DFT results

compound	symmetry	theory	formation energy [eV/atom]
tetragonal Cd2PF	I4_1/amd	r²SCAN+rVV10	-0.94
rhombohedral Cd2Zr3B4	R-3m	r²SCAN	-0.74